rutile SnO2 [P42/mnm], In on Sn's site next to In on Sn's site, in its lowest form at each charge
functional: HSE06
remark: the supercell may bias an open shell's anisotropy; not checked against measurements
Fermi level above E$_{V}$ at which the stable charge state changes between 0 and -1, for a hydrostatic volume change of -1.5%: 0.604 eV
Fermi level above E$_{V}$ at which the stable charge state changes between 0 and -1, for a hydrostatic volume change of +1.5%: 0.626 eV
ε(0/-1) − E$_{VBM}$ at -2% biaxial (001) strain: 0.611 eV
ε(0/-1) − E$_{VBM}$ at +2% biaxial (001) strain: 0.628 eV
defect level E(0/-1) − E$_{v}$ in the most stable orientation, uniaxially stressed along [100] to -1% strain: 0.618 eV
defect level E(0/-1) − E$_{v}$ in the most stable orientation, uniaxially stressed along [100] to +1% strain: 0.619 eV

monoclinic HfO$_{2}$, (Nb$_{\mathrm{Hf}}$–V$_{\mathrm{O}}$) defect complex, in its lowest form at each charge
functional: HSE06
remark: the supercell may bias an open shell's anisotropy; not checked against measurements
Fermi level above E$_{V}$ at which the stable charge state changes between 0 and -1, for a hydrostatic volume change of -1.5%: 4.673 eV
Fermi level above E$_{V}$ at which the stable charge state changes between 0 and -1, for a hydrostatic volume change of +1.5%: 4.560 eV
ε(0/-1) − E$_{VBM}$ at -2% biaxial (001) strain: 4.780 eV
ε(0/-1) − E$_{VBM}$ at +2% biaxial (001) strain: 4.475 eV
(0/-1) charge transition level above the VBM at -1% strain under uniaxial stress along [100]: 4.659 eV
(0/-1) charge transition level above the VBM at +1% strain under uniaxial stress along [100]: 4.556 eV

Si, (Ga$_{\mathrm{Si}}$–Sn$_{\mathrm{Si}}$) defect complex, in its lowest form at each charge
functional: HSE06
remark: the pair may not be bound
Fermi level above E$_{V}$ at which the stable charge state changes between 0 and -1, for a hydrostatic volume change of -1.5%: 0.219 eV
Fermi level above E$_{V}$ at which the stable charge state changes between 0 and -1, for a hydrostatic volume change of +1.5%: 0.226 eV
defect level (0/-1) above E$_{v}$ with -2% biaxial strain in the (001) plane, in the energetically preferred orientation: 0.169 eV
defect level (0/-1) above E$_{v}$ with +2% biaxial strain in the (001) plane, in the energetically preferred orientation: 0.096 eV
defect level E(0/-1) − E$_{v}$ in the most stable orientation, uniaxially stressed along [110] to -1% strain: 0.184 eV
defect level E(0/-1) − E$_{v}$ in the most stable orientation, uniaxially stressed along [110] to +1% strain: 0.209 eV

wurtzite AlN [P63mc], Ga on Al's site next to interstitial N, in its lowest form at each charge
functional: HSE06
remark: not checked against measurements
Fermi level above E$_{V}$ at which the stable charge state changes between +3 and +2, for a hydrostatic volume change of -1.5%: 0.177 eV
Fermi level above E$_{V}$ at which the stable charge state changes between +3 and +2, for a hydrostatic volume change of +1.5%: 0.266 eV
ε(+3/+2) − E$_{VBM}$ at -2% biaxial (001) strain: 0.166 eV
ε(+3/+2) − E$_{VBM}$ at +2% biaxial (001) strain: 0.286 eV
defect level E(+3/+2) − E$_{v}$ in the most stable orientation, uniaxially stressed along [100] to -1% strain: 0.215 eV
defect level E(+3/+2) − E$_{v}$ in the most stable orientation, uniaxially stressed along [100] to +1% strain: 0.230 eV

HfSiO$_{4}$ [I4$_{1}$/amd], (F$_{\mathrm{O}}$–P$_{\mathrm{Si}}$) defect complex, in its lowest form at each charge
functional: HSE06
remark: not checked against measurements
Fermi level above E$_{V}$ at which the stable charge state changes between 0 and -4, for a hydrostatic volume change of -1.5%: 6.325 eV
Fermi level above E$_{V}$ at which the stable charge state changes between 0 and -4, for a hydrostatic volume change of +1.5%: 6.161 eV
ε(0/-4) − E$_{VBM}$ at -2% biaxial (001) strain: 6.345 eV
ε(0/-4) − E$_{VBM}$ at +2% biaxial (001) strain: 6.102 eV
defect level E(0/-4) − E$_{v}$ in the most stable orientation, uniaxially stressed along [100] to -1% strain: 6.266 eV
defect level E(0/-4) − E$_{v}$ in the most stable orientation, uniaxially stressed along [100] to +1% strain: 6.211 eV

HfZrO$_{4}$ [Pc], (Al$_{\mathrm{Zr}}$–W$_{\mathrm{Hf}}$) defect complex, an ordered alloy, in its lowest form at each charge
functional: HSE06
remark: the supercell may bias an open shell's anisotropy; its two charges lie on unlike sites or axes; not checked against measurements
Fermi level above E$_{V}$ at which the stable charge state changes between 0 and -1, for a hydrostatic volume change of -1.5%: 3.847 eV
Fermi level above E$_{V}$ at which the stable charge state changes between 0 and -1, for a hydrostatic volume change of +1.5%: 3.709 eV
ε(0/-1) − E$_{VBM}$ at -2% biaxial (001) strain: 3.941 eV
(0/-1) charge transition level above the VBM at -1% strain under uniaxial stress along [100]: 3.794 eV
(0/-1) charge transition level above the VBM at +1% strain under uniaxial stress along [100]: 3.750 eV

wurtzite GaN [P63mc], Fe on Ga's site next to interstitial N, in its lowest form at each charge
functional: HSE06
remark: not checked against measurements
Fermi level above E$_{V}$ at which the stable charge state changes between +1 and 0, for a hydrostatic volume change of -1.5%: 1.564 eV
Fermi level above E$_{V}$ at which the stable charge state changes between +1 and 0, for a hydrostatic volume change of +1.5%: 1.613 eV
ε(+1/0) − E$_{VBM}$ at -2% biaxial (001) strain: 1.155 eV
ε(+1/0) − E$_{VBM}$ at +2% biaxial (001) strain: 1.863 eV
defect level E(+1/0) − E$_{v}$ in the most stable orientation, uniaxially stressed along [100] to -1% strain: 1.505 eV
defect level E(+1/0) − E$_{v}$ in the most stable orientation, uniaxially stressed along [100] to +1% strain: 1.637 eV

zinc-blende GaP [F-43m], Hf on Ga's site, in its lowest form at each charge
functional: HSE06
remark: not checked against measurements
Fermi level above E$_{V}$ at which the stable charge state changes between 0 and -1, for a hydrostatic volume change of -1.5%: 2.105 eV
Fermi level above E$_{V}$ at which the stable charge state changes between 0 and -1, for a hydrostatic volume change of +1.5%: 2.118 eV
defect level E(0/-1) − E$_{v}$ in the most stable orientation, uniaxially stressed along [110] to -1% strain: 2.066 eV
defect level E(0/-1) − E$_{v}$ in the most stable orientation, uniaxially stressed along [110] to +1% strain: 2.093 eV